r2SCAN predicts that the (11-20) facet of gold indium oxide AuInO2 (R-3m, No. 166) (terminated by AuInO2 over AuInO2) has a tensile surface stress averaged over directions of 0.8 N/m.

DD-RSH-CAM gives the Va_{Te} defect in cadmium beryllium telluride Cd3BeTe4 (P-43m, No. 215) a transition level above valence band (+2/0) of 0.89 eV, a transition level below conduction band (+2/0) of 1.56 eV, a transition level above valence band (0/-2) of 2.09 eV and a transition level below conduction band (0/-2) of 0.37 eV.

r2SCAN gives the (10-11) surface of Ni3In (P63/mmc) (ending in 2 Ni over NiIn) an outer atoms move out from slab middle (Ni) of -0.22 Å.

HSE06 predicts that the Cl_{S} defect in ZrP2S6 (P4_2/m, No. 84) (on the crystallographic 8k site with (x, y, z) = (0.21, 0.31, 0.18)) has a transition level above valence band (+1/-1) of 1.65 eV and a transition level below conduction band (+1/-1) of 0.85 eV.

r2SCAN gives the (001) surface of BaSrNb4O12 (P4/mmm) (ending in half a plane of SrO2 over Nb2O4) a filled surface states above valence top of 0.11 eV and a tensile surface stress averaged over directions of 1.2 N/m.

HSE06 gives the (100) facet of double perovskite Ba2TmNbO6 (terminated by O over 2 Ba, from the bulk band edges) (remark: 4f levels left out) an electron affinity of 0.37 eV.

r2SCAN predicts that the (100) facet of intermetallic Mg13Al14 (Im-3m, No. 229) (terminated by Al over 4 Al) has a tensile surface stress averaged over directions of 0.7 N/m.

r2SCAN predicts that a dilute La solute in ε-Ag3Sn (Pmmn) (remark: it replaces Ag) has a heat of solution at saturation of 1.72 eV and a change of volume of 25.6 Å³ per solute atom.

r2SCAN predicts that the (01-12) surface of Hf2RhAl3 (R-3m) (ending in 2 Al over Hf and, on the other side, ending in Hf over RhAl) has a mean surface energy of 2.20 J/m² and a mean tensile surface stress averaged over directions of 2.1 N/m.

r²SCAN+rVV10 predicts that the vanadium technetium selenide VTcSe4 (Cm, No. 8) has a shortest contact between layers of 3.71 Å.

r2SCAN gives a substitutionally disordered alloy of Zn0.978Ca0.022Se (F-43m, No. 216) an energy of formation of -0.87 eV per atom.

r²SCAN with HSE06 band edges gives the Rh_{In} defect in indium gallium zinc oxide (R3m, No. 160) (at the defect's most favorable μ limit) a formation energy with Fermi level at valence band top (charge +3) of -0.90 eV, a formation energy with Fermi level at valence band top (charge +2) of -1.79 eV, a formation energy with Fermi level at valence band top (charge +1) of -1.21 eV and a formation energy with Fermi level at valence band top (charge 0) of 0.15 eV.